[DFT (r2SCAN)] Fe3ErN4 (P3_121) (remark: 4f levels left out): theoretical band gap = 0.40 eV